First-principles data

With BEEF-vdW, we obtain for the silver sulfide AgS in C2/c, no. 15 a density of states within about 0.4 eV of the Fermi level of 0.428 states/eV per atom.
With r2SCAN+SOC, we obtain for Ag4InGa in Cmcm (-1.5% biaxial strain in the (100) plane) a density of states within about 0.4 eV of the Fermi level of 0.217 states/eV per atom.